Compound	System	Theory	Remark	Result
freestanding Hf0.5Zr0.5O2 membrane with (110) faces and 7 cation layers, derived from the tetragonal P42/nmc polymorph	clean slab, Hf and Zr on alternating planes, indexed to a 3.6 × 3.6 × 5.2 Å bulk cell	HSE06 on r2SCAN+rVV10 geometries	not checked against measurements; the film left that phase as it relaxed, and what it became depends on the search	surface excess energy per unit area relative to the parent crystal, averaged over both sides 1.003 J m-2; magnitude of the vacuum-level step across the film 0.07 eV
Pca2_1 HfO2 (001) slab in vacuum (6 cation layers)	bulk polarization along c, both surfaces with 1 H2O adsorbed apiece per 26 Å² cell, surface polarity assigned as cleaved	r2SCAN on r2SCAN+rVV10 geometries	not checked against measurements; the film left that phase as it relaxed, and what it became depends on the search	slab energy in excess of the bulk crystal and free H2O at 0 K, divided by the total area of both surfaces 0.477 J m-2; E_form from bulk monoclinic P21/c and free molecular H2O at 0 K 191.7 meV per cation